DFT results

rev-vdW-DF2 predicts that an ordered monolayer of the phosphonic acid C4H11O3P (R-PO(OH)2 → RPO3* + H2, R = butyl) on adsorbate-free Cu(100) surface (molecular coverage 5.26 nm⁻², 2 per periodic cell) (remark: this kind of calculation missed its lab check; such changes were mostly too negative) has a change in work function on coating of 0.38 eV.